Simulation summary

[r2SCAN] Σ3 (55-7)/(-1-13)[1-10] asymmetric tilt grain boundary in rock-salt TiN: d_min(N-N) = 2.41 Å, minimum N-Ti distance = 1.98 Å, d_min(Ti-Ti) = 2.51 Å
[r2SCAN] the Σ9 (221)[1-10] symmetric tilt grain boundary in rock-salt ZrN: d_min(N-N) = 2.85 Å, minimum N-Zr distance = 2.12 Å, d_min(Zr-Zr) = 2.95 Å